Calculated properties

Crystal & Space group & Case & Functional & Average volume per atom [Å³ per atom] \\
\hline
PdIn2Br4Cl2 & I4/mmm & ε_[001] = -0.5%, uniaxial & SevenNet-0 (machine-learned potential) & 29.6 \\
Pb4SSe3 & Cmmm & - & PET-OMat-S (machine-learned potential) & 29.3 \\